Calculated properties

HSE12 run on GeTe2(110) (No. 122), 8.3 Å film finished: IP = 4.63 eV
r²SCAN run on Ti2IrSi2 (No. 127) finished: enthalpy of formation = -0.97 eV/atom